Computed values

Crystal & Symmetry & Functional & Surface energy [J/m2] \\
\hline
(021) orthorhombic PaOI3 surface & Cmcm & r2SCAN+rVV10 & 0.15 \\
(0001) rhombohedral Sn2Al3Ru8Ta3 surface & R-3m & r2SCAN+rVV10 & 2.50 \\